Calculated properties

intermetallic RhPd2Cu5 (1 0 0) (No. 139), film 7.6 angstroms in thickness
functional: HSE
remark: doubtful
density of states within about 0.2 eV of the Fermi level: 0.341 states/eV per atom

intermetallic CaZnIn4 (1 1 0) (No. 63), film 13.0 angstroms in thickness
functional: HISS
remark: doubtful
density of states within about 0.2 eV of the Fermi level: 0.313 states/eV per atom

intermetallic Pu2Pd2In (1 0 1) (No. 127), film 3.5 angstroms in thickness
functional: LDA+SOC
remark: not the ground state
density of states within about 0.2 eV of the Fermi level: 3.620 states/eV per atom
largest spin moment on one atom: 5.114 μB
largest orbital moment on one atom, in size: 2.778 μB

HfAuCuIn, (110) film, about 9 Å thick, with Ag for the outermost Cu
functional: r²SCAN
density of states within about 0.2 eV of the Fermi level: 0.425 states/eV per atom

YCuAs2 (yttrium copper arsenide) (No. 139)
functional: GGA-PBEsol
density of states within about 0.2 eV of the Fermi level: 0.201 states/eV per atom
shear modulus (Hill average): 60.38 GPa
Young's modulus (Hill average): 150.8 GPa
elastic constant C11: 187.7 GPa
elastic constant C12: 65.51 GPa
elastic constant C13: 64.52 GPa

intermetallic Co3Al4 (11-20) (No. 160), film 6.8 angstroms in thickness
functional: WC
density of states within about 0.2 eV of the Fermi level: 0.826 states/eV per atom
spin polarisation near the Fermi level: -43.44 %
largest spin moment on one atom: 1.536 μB

intermetallic Au4Ag5 (No. 139)
functional: WC
density of states within about 0.2 eV of the Fermi level: 0.268 states/eV per atom

MnRu3 (Pmmn), (001) surface, 9.2 Å film
functional: GGA-PBEsol
density of states within about 0.2 eV of the Fermi level: 1.127 states/eV per atom

intermetallic TiNbWAl (1 1 0) (No. 216), film 4.5 angstroms in thickness
functional: LDA
density of states within about 0.2 eV of the Fermi level: 1.131 states/eV per atom

intermetallic IrCoCuAl, (110)-oriented slab, about 8 Å thick, with nickel in place of the outermost aluminum
functional: LDA
density of states within about 0.2 eV of the Fermi level: 1.162 states/eV per atom
spin polarisation near the Fermi level: -43.05 %
largest spin moment on one atom: 1.722 μB

intermetallic Pd4Au4Ag, (100)-oriented slab, ~8 Å thick, indexed on the ordered crystal's axes, outermost Au replaced by Cu
functional: GGA-PBEsol
density of states within about 0.2 eV of the Fermi level: 0.881 states/eV per atom

YWO4 (yttrium tungsten oxide) (No. 65), (0 1 0) surface, film 13.8 angstroms in thickness
functional: TASK
density of states within about 0.2 eV of the Fermi level: 0.437 states/eV per atom